Calculated properties

film of a-B0.9Ti0.1O1.55 on 4H-SiC
functional: r2SCAN with hybrid band edges
remark: a learned potential made the glass
valence-band offset (4H-SiC minus B0.9Ti0.1O1.55): 3.304 eV

crystalline Ti3Pt/a-HfSiO4 gate stack
functional: r2SCAN with HSE06 band edges
remark: a learned potential made the glass; doubtful
ΦBp: 4.663 eV

Ni3Ta/a-Al2O3 gate stack
functional: r2SCAN with HSE06 band edges
remark: a learned potential made the glass; doubtful
ΦBp: 4.091 eV

film of a-Ta0.7Si0.3O1.71N0.43 on 4H-SiC
functional: r2SCAN with hybrid band edges
remark: a learned potential made the glass
valence-band offset (4H-SiC minus Ta0.7Si0.3O1.71N0.43): 1.577 eV

Ti3Tl on amorphous Al2O3
functional: r2SCAN with HSE06 band edges
remark: a learned potential made the glass; doubtful
ΦBp: 4.484 eV

crystalline Al3Mo/a-HfO2 gate stack, interfacial oxygen 4.5 nm⁻²
functional: r2SCAN with HSE06 band edges
remark: a learned potential made the glass; doubtful
ΦBp: 4.193 eV

CrPt/a-SiO2 gate stack
functional: r2SCAN with HSE06 band edges
remark: a learned potential made the glass; doubtful
ΦBp: 4.762 eV

crystalline Ti3WC4/a-ZrO2 gate stack, interfacial oxygen 7 nm⁻²
functional: r2SCAN with HSE06 band edges
remark: a learned potential made the glass; doubtful
ΦBp: 4.029 eV

largely disordered Ca3Al/a-Al2O3 gate stack
functional: r2SCAN with HSE06 band edges
remark: a learned potential made the glass; doubtful
ΦBp: 5.237 eV

1L BiOI/Nb2CS2 interface
functional: r2SCAN+rVV10 with HSE06 band edges
remark: this method failed a lab check: a barrier's change between two contacts, against spectra
ΦBp: 1.171 eV

Ta3Nb/a-Al2O3 gate stack
functional: r2SCAN with HSE06 band edges
remark: a learned potential made the glass; doubtful
ΦBp: 4.473 eV

Ru3Sr on amorphous Al2O3
functional: r2SCAN with HSE06 band edges
remark: a learned potential made the glass; doubtful
ΦBp: 5.06 eV

crystalline Ta3ScN4/a-HfO2 gate stack, interfacial oxygen 7 nm⁻²
functional: r2SCAN with HSE06 band edges
remark: a learned potential made the glass; doubtful
ΦBp: 3.315 eV

crystalline MoTaC2/a-HfO2 gate stack
functional: r2SCAN with HSE06 band edges
remark: a learned potential made the glass; doubtful
ΦBp: 3.801 eV

crystalline HfTaC2/a-HfO2 gate stack, interfacial oxygen 2 nm⁻²
functional: r2SCAN with HSE06 band edges
remark: a learned potential made the glass; doubtful
ΦBp: 2.99 eV

crystalline TaZn/a-HfO2 gate stack, interfacial oxygen 7 nm⁻²
functional: r2SCAN with HSE06 band edges
remark: a learned potential made the glass; doubtful
ΦBp: 3.88 eV

film of a-Ta0.8Zn0.2O2.2 on GaN
functional: r2SCAN with hybrid band edges
remark: a learned potential made the glass
valence-band offset (GaN minus Ta0.8Zn0.2O2.2): 1.047 eV

film of a-Al2O3 on InSb (100)
functional: r2SCAN with hybrid band edges
remark: a learned potential made the glass; this method failed its lab check
valence-band offset (InSb minus Al2O3): 3.55 eV
Ec(Al2O3) − Ev(InSb): 3.57 eV

film of a-Ba0.7Sc0.3O1.15 on 4H-SiC
functional: r2SCAN with hybrid band edges
remark: a learned potential made the glass
valence-band offset (4H-SiC minus Ba0.7Sc0.3O1.15): 1.342 eV

HfTa/a-SiO2 gate stack
functional: r2SCAN with HSE06 band edges
remark: a learned potential made the glass; doubtful
ΦBp: 5.435 eV

AgPb/a-Al2O3 gate stack
functional: r2SCAN with HSE06 band edges
remark: a learned potential made the glass; doubtful
ΦBp: 4.33 eV

film of a-P0.6Ga0.4O2.1 on 4H-SiC
functional: r2SCAN with hybrid band edges
remark: a learned potential made the glass
valence-band offset (4H-SiC minus P0.6Ga0.4O2.1): 2.699 eV

crystalline TaZr/a-HfSiO4 gate stack, interfacial oxygen 2 nm⁻²
functional: r2SCAN with HSE06 band edges
remark: a learned potential made the glass; doubtful
ΦBp: 4.846 eV

crystalline Ta3Hf/a-ZrO2 gate stack, interfacial oxygen 4.5 nm⁻²
functional: r2SCAN with HSE06 band edges
remark: a learned potential made the glass; doubtful
ΦBp: 4.298 eV